{"formula": "ZrGeSb", "sg": "P4/nmm", "xc": "PBEsol with spin–orbit coupling", "resistivity at 300 K (a) [μΩ cm]": 16, "resistivity at 300 K (c) [μΩ cm]": 66}
{"formula": "LaCuSb2", "sg": "P4/nmm", "xc": "PBEsol with spin–orbit coupling", "resistivity at 300 K (a) [μΩ cm]": 19, "resistivity at 300 K (c) [μΩ cm]": 160}
{"formula": "Ho3Pd4Ge4 (holmium palladium germanide)", "sg": "Immm", "xc": "r²SCAN", "resistivity at 300 K (a) [μΩ cm]": 52, "resistivity at 300 K (b) [μΩ cm]": 96, "resistivity at 300 K (c) [μΩ cm]": 91}
{"formula": "In2BiTe (indium bismuth telluride)", "sg": "R-3m", "xc": "PBEsol with spin–orbit coupling", "resistivity at 300 K (a) [μΩ cm]": 33, "resistivity at 300 K (c) [μΩ cm]": 26}